Calculations on a (100)-oriented GeLaPRu₂ surface [#107] (4.1 Å slab) with r2SCAN yield a mean nearest-neighbour (NN) spacing of 2.410 angstrom, a slab thickness between the outermost nuclei of 3.149 angstrom and a minimum atomic pair distance r_min of 2.274 angstrom.